the AsH3/cubic TaN(100) adsorption system (bare surface, distorted) (non-dissociative adsorption, θ = 0.65 nm⁻²) was studied in r2SCAN+rVV10 (remark: the thin slab distorts; the surface is metastable, as it has a lower form; at best metastable, as a reacted form is lower in r2SCAN+rVV10), where its Q_Bader(adsorbate), net equals 0.04 e and its adsorption-induced work function change equals -0.33 eV.
Within DFT-HSE06, titanium at the hafnium position (Ti(Hf)) in m-HfO2 (lowest-energy structure taken separately for each charge) (remark: the supercell may bias an open shell's anisotropy; not checked against measurements) is found to have a (0/-1) charge transition level above the VBM at -1.5% hydrostatic volume change of 3.804 eV, a (0/-1) charge transition level above the VBM at +1.5% hydrostatic volume change of 3.662 eV, a defect level E(0/-1) − Ev, (001) biaxial strain of -2% of 3.962 eV, a defect level E(0/-1) − Ev, (001) biaxial strain of +2% of 3.555 eV, a Fermi level above EV at which the stable charge state changes between 0 and -1, at -1% strain under uniaxial stress along [100] of 3.781 eV and a Fermi level above EV at which the stable charge state changes between 0 and -1, at +1% strain under uniaxial stress along [100] of 3.660 eV.
hexagonal AlN (P63mc, no. 186) (WZ, (0001)[2-1-10] shear loading, other σij = 0) was studied in DFT-r2SCAN, where its stored elastic energy under 1.4% shear deformation equals 0.8 meV atom⁻¹, its stored elastic energy under 3.5% shear deformation equals 4.9 meV atom⁻¹, its stored elastic energy under 7% shear deformation equals 19.4 meV atom⁻¹, its stored elastic energy under 10.5% shear deformation equals 42.9 meV atom⁻¹, its stored elastic energy under 14% shear deformation equals 74.4 meV atom⁻¹ and its stored elastic energy under 17.5% shear deformation equals 112.6 meV atom⁻¹.
Within PBEsol ΔSCF on r2SCAN+rVV10 geometries, a C atom (in a molecule with no bond to the surface; bonded to 3 H and C; one of 3 alike) of intact adsorbed NEt3 on amorphous SiO2 with 4.1 OH per nm² (coverage 0.69 per nm²) (remark: not checked against measurements; one small patch, and a learned potential made the glass; the surface is metastable, as it has a lower form; at best metastable, as a reacted form is lower) is found to have a core-level C 1s binding-energy shift (relative to C bonded to 3 H and C in gaseous NEt3) of -0.06 eV.